Calculated properties

[RPBE] vacant O site near the interface of the HfO₂/SiO₂ stack on the (001) face of Si, 2.6 Å into the amorphous SiO2 from interface 1, the upper (001) face of Si against SiO2, total charge 0, reaction: among the atoms of Si-Si + HF, a step that breaks F-H and forms Hf-O, O-Hf, Si-H and Si-F (remark: one path at one site in one model; the reactants have a lower arrangement; not checked against measurements): relative energy of the initial state (zero: separated neutral site and HF gas molecule) = 0.93 eV
[harmonic transition-state theory on optB88-vdW//rev-vdW-DF2] reaction Ti(N(CH3)2)(Cp)* → Ti(Cp)* + N(CH3)2* on Al-terminated Al3Ti(110) (remark: the same calculation in rev-vdW-DF2 missed its lab check on barriers; the program warned about an electronic state): log10(kf/s⁻¹) at 200 °C = 4.0, log10(kf/s⁻¹) at 300 °C = 5.6, log10(kf/s⁻¹) at 400 °C = 6.7, log₁₀(k_−1/s⁻¹), reverse step, per site with θ = 1 for each reacting adsorbate, T = 300 °C = 4.9
[RPBE//rev-vdW-DF2] CO overlayer on tetragonal MoSi₂(112) with Si termination, slab area 1.24 × 10⁻¹⁴ cm² per cell (remark: not checked against measurements; the surface itself rearranges; lies above a mixture of thinner and denser layers in rev-vdW-DF2): ΔE_ads per adsorbate (mean, 3.2 nm^-2, negative = exothermic) = -0.14 eV, ΔE_ads per adsorbate (mean, 4.8 nm^-2, negative = exothermic) = -0.15 eV
[HSE06 on r2SCAN+rVV10 geometries] rs-AlN with 45.8 cation% Sc, fully relaxed, single Al₂₆Sc₂₂N₄₈ SQS (remark: the same calculation in r2SCAN+rVV10 missed its lab check): ΔE relative to wurtzite = 27.6 meV per formula unit